According to transition-state theory on optB88-vdW//r2SCAN+rVV10, the reaction Ru(tmm)(CO)3 → Ru(tmm)(CO)2* + CO* (Ru(tmm)(CO)3 = tricarbonyl(trimethylenemethane)ruthenium) at a full inhibitor layer of benzenethiol (bound by PhSH → C6H5S* + ½ H2; 1.9 per nm²) on bare Ru(0001) slab (supercell area 1.57 nm², p_gas = 10 Pa) (remark: not checked against measurements; from a constrained structure, not a true saddle; the inhibitors move aside, over an unknown barrier; the top may be a constrained point on the way into the layer; with estimated vibrations) has an Arrhenius activation energy for reaction from the adsorbed state (250 °C) of 0.70 eV, a log10[k(250 °C)/s⁻¹] for the adsorbed precursor state reacting of 6.1, a log10 of the backward rate constant (s⁻¹) at 250 °C of 8.0 and a base-10 logarithm of the per-site forward rate in s⁻¹ at 250 °C, assuming no reverse reaction of -1.7. According to transition-state theory on rev-vdW-DF2//r2SCAN+rVV10, the reaction O-H* + MoCl5 → O-MoCl4* + HCl on SiO2(101) (α-cristobalite, 4.9 single SiOH/nm²) (supercell area 1.63 nm², p_gas = 10 Pa) (remark: this method missed its lab check on sticking probabilities; a lower path may exist; a proton moves first, over the path's highest saddle) has a log10 of the reactive sticking coefficient at 250 °C of -3.7. According to optB88-vdW//r2SCAN+rVV10, the reaction Ru(CO)3(dmbd·H)* + H2 → Ru(CO)2(dmbd·H)(H2)* + CO on TiN(111), with a full layer of O in the places of the next N, and H on one O in three, carrying the product of O-H* + Ru(dmbd)(CO)3 → O-Ru(CO)3(dmbd·H)* (cell footprint 0.93 nm²) (remark: not checked against measurements; includes a rearrangement of the surface) has an activation energy Ea referenced to the adsorbed state of 0.64 eV. According to r2SCAN+rVV10, the reaction C2H3O2* → C2H3O* + O* at a full inhibitor layer of acetic acid (bound by AcOH → C2H3O2* + ½ H2; 5.2 per nm²) on bare cubic TaN(100), distorted (1.54 nm² cell) (remark: a structure isn't fully relaxed; the ideal slab's distortion is peculiar to this cell) has a Bader net atomic charge of the reacting Ta at the saddle point of 2.50 e, a Bader net atomic charge of the reacting C at the saddle point of 0.81 e and a Bader net atomic charge of the reacting O at the saddle point of -0.97 e. At the transition-state theory on r2SCAN+rVV10 level, the reaction Si-H* + Ru(tmm)(CO)3 → Si-Ru(CO)3(tmm·H)* (Ru(tmm)(CO)3 = tricarbonyl(trimethylenemethane)ruthenium) on Si(100)-(2×1) surface with one OH and one H per dimer and all OH groups aligned on one side of the row (supercell area 1.18 nm², p_gas = 10 Pa) (remark: this method missed its lab check on sticking probabilities; from a constrained structure, not a true saddle; the product can fall back, so it assumes a further step that takes 1 s; with estimated vibrations) shows a log10(r_net / s⁻¹) per site at 150 °C, competing reactions neglected of -14.0, a log10(r_net / s⁻¹) per site at 250 °C, competing reactions neglected of -11.5, a log10(r_net / s⁻¹) per site at 350 °C, competing reactions neglected of -10.1 and a log10(r_net / s⁻¹) per site at 450 °C, competing reactions neglected of -10.3. According to transition-state theory on r2SCAN+rVV10, MoO2Cl2 adsorbed on bare Cu(110) slab (cell footprint 1.08 nm²) (remark: a structure isn't fully relaxed) has a molecular desorption activation energy from the local Arrhenius slope at 250 °C of 2.82 eV, a log10 of the pre-exponential for desorption of the adsorbed molecule without reaction, in s⁻¹, at 250 °C of 17.6, a base-10 logarithm of the rate constant for desorption of the intact molecule in s⁻¹ at 150 °C of -16.0, a base-10 logarithm of the rate constant for desorption of the intact molecule in s⁻¹ at 250 °C of -9.5, a base-10 logarithm of the rate constant for desorption of the intact molecule in s⁻¹ at 350 °C of -5.2 and a base-10 logarithm of the rate constant for desorption of the intact molecule in s⁻¹ at 450 °C of -2.1. According to transition-state theory on optB88-vdW//r2SCAN+rVV10, the reaction O-H* + MoCl5 → O-MoCl4* + HCl at a full inhibitor layer of (dimethylamino)trimethylsilane (bound by SiMe3(NMe2) + H* → SiC3H9* + C2H7N; 2.3 per nm²), less one molecule per cell, on hydroxylated rutile SnO2 (110) slab with 4.7 terminal OH/nm² and 4.7 bridging OH/nm² (supercell area 1.29 nm², p_gas = 10 Pa) (remark: not checked against measurements; sensitive to the slab's thickness; with estimated vibrations) has a log10(r_net / s⁻¹) per site at 250 °C, competing reactions neglected of 4.1, a log10(r_net / s⁻¹) per site at 400 °C, competing reactions neglected of 3.8 and a log10(r_net / s⁻¹) per site at 550 °C, competing reactions neglected of 3.2. According to transition-state theory on rev-vdW-DF2//r2SCAN+rVV10, the reaction HfCl4 → HfCl3* + Cl* at a full inhibitor layer of aniline (bound by aniline → C6H6N* + ½ H2; 3.5 per nm²), less one molecule per cell, on W(110), with half a layer of O in threefold hollows (2×1) (1.70 nm² cell, gas at 10 Pa) (remark: not checked against measurements; the product can fall back, so it assumes a further step that takes 1 s; with estimated vibrations) has a log10(r_net / s⁻¹) per site at 150 °C, competing reactions neglected of -1.0, a log10(r_net / s⁻¹) per site at 250 °C, competing reactions neglected of -3.4 and a log10(r_net / s⁻¹) per site at 350 °C, competing reactions neglected of -5.0.